Calculated properties

Pt2CuZn (Cmmm) / HSE06 / energy of formation -0.48 eV per atom
monoclinic AsNbP (C2/m) / PBEsol / energy of formation -0.67 eV per atom
cubic MoPt₂ (Fd-3m) / LDA / energy of formation 0.19 eV per atom
Hf2RuZn (P4/mmm) / r2SCAN / energy of formation -0.52 eV per atom
monoclinic ordered Cs₀.₄Li₀.₆I (C2/m) / optB88-vdW (remark: doubtful: it includes the strain energy of another functional's geometry) / energy of formation -1.73 eV per atom
tetragonal MoPd₃Zn₂ (P4/mmm) / HSE06 (remark: doubtful: it includes the strain energy of another functional's geometry) / energy of formation -0.44 eV per atom
orthorhombic ordered LaZn₀.₅Hg₂.₅Si (Amm2) / HSE06 / energy of formation -0.37 eV per atom
BaMgAg2Ga (Imm2) / PET-MAD-S 1.6 (machine-learned potential) (remark: doubtful: it relaxed to a cell whose proportions differ from the given one's by over 8%) / energy of formation -0.28 eV per atom